gaseous MoCl(CO)⁻, quintet, anion of: carbonylchloromolybdenum
functional: ωB97X-D3(BJ)
Mo-Cl internuclear distance: 2.447 Å
Mo-C internuclear distance: 1.954 Å
C-Mo-Cl bond angle: 180 deg